DFT results

clean Ge(111)-2×2 with adatoms, reaction H2Se(g) → SeH* + H* (dissociative adsorption; SeH goes to the Ge adatom and H to the Ge rest atom) at an adatom and the nearest rest atom (bare Ge and bare Ge), 1.66 nm² cell by r2SCAN+rVV10 => TS distance between the Se and Ge atoms that become bonded 2.83 angstrom, TS distance between the H and Ge atoms that become bonded 2.02 angstrom, TS bond length of the Se–H bond that is cleaved 1.63 angstrom, lower bound on the size of the imaginary frequency along the reaction coordinate at the TS 86 cm⁻¹